Simulation summary

Compound  Symmetry  Method  Remark  Result
In5Ga2N7  R3m  DFT (PBEsol)  -  VRH shear modulus G 59.24 GPa; VRH-averaged elastic modulus E 156.4 GPa; stiffness matrix element C11 236.7 GPa; stiffness matrix element C12 99.95 GPa; stiffness matrix element C13 86.56 GPa; stiffness matrix element C33 285.8 GPa
Zr6AgIn  Pm-3  SevenNet-l3i5 (machine-learned potential)  -  VRH shear modulus G 23.03 GPa; VRH-averaged elastic modulus E 63.82 GPa; stiffness matrix element C11 147.9 GPa; stiffness matrix element C12 65.21 GPa; stiffness matrix element C44 15.24 GPa; νH 0.385
Cs2NaLiMn2Te4  C222  PET-OMat-S (machine-learned potential)  not the ground state  VRH shear modulus G 9.25 GPa; VRH-averaged elastic modulus E 23.20 GPa; highest Γ-point phonon frequency of the simulation cell 321.7 cm⁻¹; enthalpy of mixing ΔH_mix from the I-4m2 end members CsLiMnTe2 and CsNaMnTe2 -3.196 meV atom⁻¹; νH 0.254; vL (polycrystal) 2.538 km s⁻¹
Cu2Au2SnPbO4  C2  SevenNet-l3i5 (machine-learned potential)  -  VRH shear modulus G 12.09 GPa; VRH-averaged elastic modulus E 32.67 GPa; νH 0.351; vL (polycrystal) 2.348 km s⁻¹; aggregate shear-wave velocity VS 1.125 km s⁻¹; θD from the mean sound velocity 150.0 K
HfPdSi  P-62m  PET-OMAD-S (machine-learned potential)  -  VRH shear modulus G 76.25 GPa; VRH-averaged elastic modulus E 197.9 GPa; relative total energy (Pnma phase taken as zero) 47.55 meV atom⁻¹; νH 0.298; vL (polycrystal) 4.925 km s⁻¹; aggregate shear-wave velocity VS 2.642 km s⁻¹
YCu3P  I4mm  PET-OMAD-S (machine-learned potential)  -  VRH shear modulus G 53.39 GPa; VRH-averaged elastic modulus E 139.0 GPa; stiffness matrix element C11 178.6 GPa; stiffness matrix element C12 82.20 GPa; stiffness matrix element C13 88.00 GPa; stiffness matrix element C33 177.1 GPa
ilmenite-type MgGeO3  R-3  DFT (r2SCAN)  -  VRH shear modulus G 110.3 GPa; VRH-averaged elastic modulus E 277.4 GPa; stiffness matrix element C11 386.9 GPa; stiffness matrix element C12 144.8 GPa; stiffness matrix element C13 89.02 GPa; stiffness matrix element C33 318.4 GPa
Ti3Ni2Zn3  P-62m  MACE-MPA-0 (machine-learned potential)  -  VRH shear modulus G 45.08 GPa; VRH-averaged elastic modulus E 119.6 GPa; stiffness matrix element C11 180.1 GPa; stiffness matrix element C12 87.23 GPa; stiffness matrix element C13 92.07 GPa; stiffness matrix element C33 141.4 GPa
Cd4HgS3Te2  R3m  PET-OMat-S (machine-learned potential)  -  VRH shear modulus G 14.47 GPa; VRH-averaged elastic modulus E 38.95 GPa; stiffness matrix element C11 64.66 GPa; stiffness matrix element C12 30.69 GPa; stiffness matrix element C13 28.48 GPa; stiffness matrix element C33 73.96 GPa
VZr2  P6/mmm  SevenNet-0 (machine-learned potential)  -  VRH shear modulus G 21.62 GPa; VRH-averaged elastic modulus E 60.66 GPa; stiffness matrix element C11 146.2 GPa; stiffness matrix element C12 102.0 GPa; stiffness matrix element C13 50.38 GPa; stiffness matrix element C33 241.3 GPa
Mg2Pd  P-3m1  PET-OMat-S (machine-learned potential)  -  VRH shear modulus G 23.91 GPa; VRH-averaged elastic modulus E 63.68 GPa; stiffness matrix element C11 108.5 GPa; stiffness matrix element C12 58.05 GPa; stiffness matrix element C13 29.57 GPa; stiffness matrix element C33 118.0 GPa
ScAs3Te6  R3m  PET-OMAD-S+D3(BJ) (machine-learned potential)  -  VRH shear modulus G 27.62 GPa; VRH-averaged elastic modulus E 70.14 GPa; stiffness matrix element C11 84.92 GPa; stiffness matrix element C12 27.48 GPa; stiffness matrix element C13 38.80 GPa; stiffness matrix element C33 77.07 GPa